Simulation summary

## AgAl3As2Te2 (P-4m2)
an optimally tuned hybrid (PBE-based) results
tuned fraction of short-range exact exchange: 35.6 %
spread of the Wannier function used for tuning: 3.03 Å²

## pyrite-type PtP2 (Pa-3)
an optimally tuned hybrid (PBE-based) results
tuned fraction of short-range exact exchange: 15.4 %
spread of the Wannier function used for tuning: 4.19 Å²

## AgHgCdAlS4 (I-4)
an optimally tuned hybrid (PBE-based) results
tuned fraction of short-range exact exchange: 29.3 %
spread of the Wannier function used for tuning: 3.37 Å²

## Lu2WO6 (P2/c)
an optimally tuned hybrid (PBE-based) results
tuned fraction of short-range exact exchange: 26.2 %
spread of the Wannier function used for tuning: 1.18 Å²

## Sr2Zn2As3 (C2/m)
an optimally tuned hybrid (PBE-based) results
tuned fraction of short-range exact exchange: 24.7 %
spread of the Wannier function used for tuning: 3.69 Å²

## fergusonite YNbO4
an optimally tuned hybrid (PBE-based) results
tuned fraction of short-range exact exchange: 23.8 %
spread of the Wannier function used for tuning: 1.10 Å²

## Cs2Te3 (Cmc21)
an optimally tuned hybrid (PBE-based) results
tuned fraction of short-range exact exchange: 34.1 %
spread of the Wannier function used for tuning: 6.85 Å²

## Rb2AlH2F3 (Cmmm)
an optimally tuned hybrid (PBE-based) results
tuned fraction of short-range exact exchange: 54.4 %
spread of the Wannier function used for tuning: 2.18 Å²

## chalcopyrite MgSnAs2 (I-42d)
an optimally tuned hybrid (PBE-based) results
tuned fraction of short-range exact exchange: 27.1 %
spread of the Wannier function used for tuning: 3.12 Å²

## stillwellite-type LaGeBO5 (P3_1)
an optimally tuned hybrid (PBE-based) results
tuned fraction of short-range exact exchange: 28.4 %
spread of the Wannier function used for tuning: 1.09 Å²

## Sn(OH)Br (C2/m)
an optimally tuned hybrid (PBE-based) results
tuned fraction of short-range exact exchange: 37.1 %
spread of the Wannier function used for tuning: 1.90 Å²

## Sc2GeO5 (C2/c)
an optimally tuned hybrid (PBE-based) results
tuned fraction of short-range exact exchange: 29.9 %
spread of the Wannier function used for tuning: 0.95 Å²